{"formula": "Ti₂NbMoC₄", "sg": "R3̄m, no. 166", "xc": "PBEsol", "volume [Å³ per atom]": 10.2}
{"formula": "HfFe2Al", "sg": "Immm", "xc": "MACE-MPA-0 (machine-learned potential)", "volume [Å³ per atom]": 13.7}
{"formula": "MgPb₂S₃", "sg": "Immm, no. 71", "xc": "r²SCAN+rVV10", "volume [Å³ per atom]": 23.4}
{"formula": "digallium pentatelluride", "sg": "I4/m, no. 87", "xc": "r²SCAN+D3(BJ)", "volume [Å³ per atom]": 31.1}
{"formula": "Y₄BiTe₃", "sg": "Cmmm, no. 65", "xc": "SOGGA11", "volume [Å³ per atom]": 30.0}
{"formula": "Ca4Sn2N", "sg": "I41/amd", "xc": "PET-OMAD-S (machine-learned potential)", "volume [Å³ per atom]": 23.8}
{"formula": "Hf4Ta3MoGe4", "sg": "Pm", "xc": "PBEsol", "volume [Å³ per atom]": 17.5}
{"formula": "ScInS₃", "sg": "P2₁/m, no. 11", "xc": "r²SCAN+D3(BJ)", "volume [Å³ per atom]": 24.4}